First-principles data

1. Rh4PtB2 (Ima2): DFT-r2SCAN Bader volume averaged over Rh sites 14.2 Å3, Bader volume averaged over Pt sites 17.1 Å3, Bader volume averaged over B sites 5.8 Å3
2. Hf3CuAl3Ge2 (P-62m): DFT-r2SCAN Ge 4s PDOS per atom integrated over occupied states 1.2, germanium 4s band centre (filled states only, Fermi level at zero) -10.08 eV, Ge 4p PDOS per atom integrated over occupied states 3.0, germanium 4p band centre (filled states only, Fermi level at zero) -4.15 eV
3. Ni7InGe2 (I4/mmm): DFT-r2SCAN shortest Ni–Ge distance 2.31 Å, shortest Ni–In distance 2.61 Å, shortest Ni–Ni distance 2.61 Å
4. C8H13ClN2O4Pd (P21/m): r²SCAN+rVV10 shifted to the HSE06 gap absorption threshold for vertical transitions at α = 1 μm⁻¹ 5.42 eV, theoretical onset energy in excess of the band gap Eg 0.00 eV, absorption threshold for vertical transitions at α = 10 μm⁻¹ 5.88 eV, direct optical absorption coefficient α at λ = 589 nm 0.00 per μm, theoretical maximum power conversion efficiency of a 0.5 μm thick solar cell from direct absorption 0.0 %
5. Sc4RhPd2 (Cmmm): DFT-r2SCAN interband ε2 at 0.5 eV 36, interband ε2 at 0.75 eV 41, interband ε2 at 1 eV 41, interband ε2 at 1.25 eV 24, interband ε2 at 1.5 eV 20, interband ε2 at 2 eV 12
6. Nd2OsO5 (I4/m): DFT-r2SCAN CBM effective mass 0.95 m₀
7. Fr2AgCmBr6 (Fm-3m): DFT-HSE06 theoretical minimum direct band gap 4.71 eV, theoretical E_gap with SO coupling 3.86 eV
8. Sc2ZrZn5 (I4/mmm): DFT-r2SCAN shortest Zn–Zn distance 2.76 Å, shortest Zr–Zn distance 2.76 Å, shortest Sc–Zn distance 2.78 Å